{"formula": "Ta2Nb2CuAgAl10", "sg": "I4/mmm, tetragonal", "case": "neutral point defect Al_Nb, 32 atoms per supercell, pure elements as reference", "xc": "PBE", "formation enthalpy [eV]": 1.12}
{"formula": "Hf2ZrSe6", "sg": "C2/m, monoclinic", "case": "free-standing 2D crystal, 2L", "xc": "PBE+D3(BJ)", "mean nearest-neighbour distance [Å]": 2.672, "separation of the outermost nuclei along the surface normal [Å]": 9.271, "mean interlayer spacing ⟨d⟩ [Å]": 6.087}
{"formula": "Au2AlSn", "sg": "P-6m2, hexagonal", "xc": "PBEsol", "unit-cell edge length a [Å]": 4.100, "lattice parameter c [Å]": 5.569, "calculated density [g cm⁻³]": 11.05, "mean nearest-neighbour distance [Å]": 2.706, "shortest nearest-neighbor distance [Å]": 2.666}
{"formula": "CoNi2Si6 (100) surface", "sg": "Immm, orthorhombic", "case": "3.8 Å thin film", "xc": "vdW-DF-C09", "remark": "doubtful", "N(E) within ~0.2 eV of E_F [states/eV per atom]": 0.328}
{"formula": "TaNbCN", "sg": "P3m1, trigonal", "case": "point defect B_N, 1/9 substitution", "xc": "PBEsol", "N(E) within ~0.4 eV of E_F [states/eV per atom]": 0.557}
{"formula": "TaMn2Al", "sg": "Fm-3m", "case": "(110) surface, 8.4 Å film", "xc": "PBEsol", "WF [eV]": 4.73}
{"formula": "In2Ga5P7", "sg": "Imm2, orthorhombic", "xc": "TPSS", "remark": "doubtful: it includes the strain energy of another functional's geometry", "heat of formation [eV/atom]": -0.34}
{"formula": "SiSn (010) surface", "sg": "Amm2, orthorhombic", "case": "15.0 Å thick hydrogen-passivated film", "xc": "PBE", "theoretical bandgap energy [eV]": 0.00}